| Formula | Case | Method | Remark | Result |
|---|---|---|---|---|
| amorphous HfO2 with 6.7 OH per nm² | reaction [C4H9S]* + InMe3 → Me* + [C4H9S]InMe2 (InMe3 = trimethylindium) at a full inhibitor layer of butanethiol (bound by BuSH + OH* → C4H9S* + H2O; 3.3 per nm²), 1.19 nm² cell, gas at 10 Pa | transition-state theory on HSE06-D3(BJ)//r²SCAN+rVV10 | not checked against measurements; from a constrained structure, not a true saddle; one patch of a glass that a learned potential made; the products lie above the transition state; with estimated vibrations | log10 k_fwd (k_fwd in s⁻¹, adsorbed reactant) at 250 °C 4.6 |
| bare TiN(100) | reaction C2H5S* → C2H4 + S* + H* at a full inhibitor layer of ethanethiol (bound by EtSH → C2H5S* + ½ H2; 5.0 per nm²), 1.78 nm² cell | rev-vdW-DF2//r²SCAN+rVV10 | r2SCAN+rVV10 missed its lab check on layers' densities and losses | energy barrier 2.24 eV; reaction energy to the adsorbed products 2.05 eV; ΔE_rxn to the separated products 1.99 eV; energy of desorption of the volatile product -0.07 eV |